Computed values

- MnIn$_{4}$ [Im$\bar{3}$m]: TPSS DOS near E$_{F}$ (about ±0.4 eV) 0.402 states/eV per atom, maximum site-projected spin moment 2.421 μB
- TaWCoRu5 [Immm]: DFT-HSE06 DOS near E$_{F}$ (about ±0.4 eV) 0.723 states/eV per atom, Hill shear modulus 163.5 GPa, VRH Young's modulus 420.1 GPa, max. Γ phonon freq. (computed cell) 265.9 1/cm, mixing energy relative to Ta$_{2}$CoRu$_{5}$ and W$_{2}$CoRu$_{5}$ in the I4/mmm structure -3.378 meV atom⁻¹, Poisson's ratio (Voigt–Reuss–Hill average) 0.285
- Y$_{2}$IrAuC [P4/mmm]: DFT-PBEsol DOS near E$_{F}$ (about ±0.4 eV) 0.366 states/eV per atom
- BaPt2Au3 [Cmmm]: DFT-HSE06 DOS near E$_{F}$ (about ±0.4 eV) 0.228 states/eV per atom, Hill shear modulus 49.36 GPa, VRH Young's modulus 129.7 GPa, max. Γ phonon freq. (computed cell) 179.6 1/cm, mixing energy relative to BaPt$_{5}$ and BaAu$_{5}$ in the P6/mmm structure -61.96 meV atom⁻¹, Poisson's ratio (Voigt–Reuss–Hill average) 0.314